Calculated properties

## Pd2AuZn9 (P4/mmm, #123)
r²SCAN results
palladium 4d density of states at the Fermi energy per eV per palladium atom: 0.17
gold 5d density of states at the Fermi energy per eV per gold atom: 0.050
zinc 3d density of states at the Fermi energy per eV per zinc atom: 0.006

## CaCuAuP (P4/nmm, #129)
r²SCAN results
calcium 3d density of states at the Fermi energy per eV per calcium atom: 0.19
copper 3d density of states at the Fermi energy per eV per copper atom: 0.26
gold 5d density of states at the Fermi energy per eV per gold atom: 0.053
phosphorus 3p density of states at the Fermi energy per eV per phosphorus atom: 0.60